Compound & Symmetry & System & Theory & Remark & Surface energy [J/m²] \\
\hline
CoCuK$_2$H$_6$ & P-3m1 & (11-20) surface plane, d$_{slab}$ = 8.3 Å & LDA & doubtful: it includes the strain energy of another functional's geometry & 0.5 \\
CaSn2 & R-3m & (11-20) surface, 4.4 Å film & GGA-PBEsol & - & 0.7 \\